Computed values

MACE-MPA-0 (machine-learned potential) run on Co2PtCu2 (Immm) finished: atomic volume = 12.4 Å^3/atom
r²SCAN run on MnNi3Te3Se (R3m) finished: atomic volume = 21.6 Å^3/atom